r2SCAN on HSE06 geometries run on α-gallium nitride, scandium-calcium pair (Sc_Ga–Ca_Ga), q = +1, S = 1, approx. Cs point group finished: combined contribution of all calcium atoms to the net spin magnetisation = 0.07 electrons, combined contribution of all gallium atoms to the net spin magnetisation = -0.06 electrons, combined contribution of all nitrogen atoms to the net spin magnetisation = 1.99 electrons, combined contribution of all scandium atoms to the net spin magnetisation = 0.00 electrons
r2SCAN on HSE06 geometries run on m-hafnium oxide, vacancy-calcium pair (V_O–Ca_Hf), q = +1, S = 1/2, 3-fold coordinated O site with a mean Hf–O distance of 2.08 Å, approximate C1 symmetry (remark: this charge is never the stable one) finished: combined contribution of all calcium atoms to the net spin magnetisation = 0.00 electrons, combined contribution of all hafnium atoms to the net spin magnetisation = -0.03 electrons, combined contribution of all oxygen atoms to the net spin magnetisation = 1.03 electrons
HSE06 hybrid DFT run on cubic Y2O3 (Ia-3), Ca on Y's site next to F on O's site, charge +1, spin 1/2, on the Y site with 6 O at a mean 2.28 Å, about C1 symmetry finished: combined contribution of all calcium atoms to the net spin magnetisation = 0.00 electrons, combined contribution of all fluorine atoms to the net spin magnetisation = 0.00 electrons, combined contribution of all oxygen atoms to the net spin magnetisation = 1.03 electrons, combined contribution of all yttrium atoms to the net spin magnetisation = -0.02 electrons
PBEsol on HSE06 geometries run on monoclinic ZrO2 (P21/c), Ca on Zr's site next to Ti on Zr's site, charge -1, spin 1/2, about C1 symmetry (remark: this charge is never the stable one) finished: combined contribution of all calcium atoms to the net spin magnetisation = 0.01 electrons, combined contribution of all oxygen atoms to the net spin magnetisation = 1.02 electrons, combined contribution of all titanium atoms to the net spin magnetisation = -0.01 electrons, combined contribution of all zirconium atoms to the net spin magnetisation = -0.01 electrons